DFT results

1. InGa<sub>2</sub>B<sub>2</sub>P<sub>5</sub> [I-4m2], +0.5% biaxial strain parallel to (001): PET-OMAD-S (machine-learned potential) energy relative to the unstrained cell 0.462 meV/atom, mean in-plane stress, positive in tension 0.854 GPa
2. GeSi<sub>5</sub>N<sub>8</sub> [Pm], uniaxial [001] strain of +1.2%: GFN1-xTB (tight binding) energy relative to the unstrained cell 1.150 meV/atom, uniaxial stress, positive in tension 2.665 GPa
3. SrTiO<sub>3</sub> [Amm2], uniaxial [001] strain of -3%: rigid-ion Morse (force field) (remark: doubtful) energy relative to the unstrained cell 9.278 meV/atom, uniaxial stress, positive in tension -8.350 GPa
4. Sc<sub>3</sub>AlN<sub>4</sub> [Cmmm], +0.8% biaxial strain parallel to (001): GGA-PBEsol energy relative to the unstrained cell 1.817 meV/atom, mean in-plane stress, positive in tension 3.740 GPa
5. AuAg<sub>9</sub>In<sub>2</sub> [Cmmm], +2.4% biaxial strain parallel to (001): PET-OMAD-S (machine-learned potential) energy relative to the unstrained cell 5.233 meV/atom, mean in-plane stress, positive in tension 1.688 GPa
6. SiC [Pmm2], -1.2% biaxial strain parallel to (010): SevenNet-0 (machine-learned potential) energy relative to the unstrained cell 2.315 meV/atom, mean in-plane stress, positive in tension -2.860 GPa
7. antifluorite Rb2S [Fm-3m], -3% biaxial strain in the (001) plane: r²SCAN energy relative to the unstrained cell 7.539 meV/atom, mean in-plane stress, positive in tension -1.032 GPa
8. AgY<sub>2</sub>Ge<sub>2</sub> [P4/mbm], +1% biaxial strain parallel to (100): PET-OMAD-S (machine-learned potential) energy relative to the unstrained cell 1.455 meV/atom, mean in-plane stress, positive in tension 1.101 GPa
9. chalcostibite CuSbS<sub>2</sub>, +0.8% biaxial strain parallel to (001): MACE-MPA-0+D3(BJ) (machine-learned potential) energy relative to the unstrained cell 0.634 meV/atom, mean in-plane stress, positive in tension 0.624 GPa
10. Mg3Zn5O8 [P3m1], +1% uniaxial strain along [1-100]: rigid-ion Morse (force field) energy relative to the unstrained cell 0.347 meV/atom, uniaxial stress, positive in tension 0.952 GPa
11. MgCd<sub>7</sub>Se<sub>3</sub>Te<sub>5</sub> [Cm], uniaxial [010] strain of +0.5%: PET-OMAD-S (machine-learned potential) energy relative to the unstrained cell 0.095 meV/atom, uniaxial stress, positive in tension 0.188 GPa
12. Al<sub>2</sub>NP [P-4m2], +2.4% biaxial strain in (110), no Poisson relaxation: PET-OMAD-S (machine-learned potential) energy relative to the unstrained cell 13.86 meV/atom, mean in-plane stress, positive in tension 5.926 GPa
13. MoS<sub>2</sub>, 2D form, +1.2% in-plane biaxial strain: Stillinger-Weber (force field) energy relative to the unstrained cell 3.238 meV/atom, mean in-plane stress, positive in tension 1.495 N/m
14. Hg<sub>4</sub>S<sub>3</sub>Te [I-42m], +1.2% biaxial strain parallel to (001): PET-MAD-S 1.6 (machine-learned potential) energy relative to the unstrained cell 0.811 meV/atom, mean in-plane stress, positive in tension 0.401 GPa
15. Nb<sub>2</sub>O<sub>5</sub> [Cmmm], uniaxial [100] strain of -2.4%: GGA-PBE energy relative to the unstrained cell 5.526 meV/atom, uniaxial stress, positive in tension -5.138 GPa
16. Sc4AlN5 [C2/m], -1.5% biaxial strain in the (010) plane: GGA-PBE energy relative to the unstrained cell 7.589 meV/atom, mean in-plane stress, positive in tension -7.326 GPa